Crystal & Space group & Method & Result \\
\hline
BaZnCoF7 & P21/c & r2SCAN+U & site magnetic moment (max.) 3.09 μB; saturation magnetic polarisation J_s 0.00 T; energy gain of the FM state over the most stable alternative spin configuration -2 meV per magnetic atom \\
cubic Cu3 Fe4 Nd1 O12 & Im-3, #204 & r2SCAN+U+rVV10 & ΔE_f -1.6 eV atom⁻¹ \\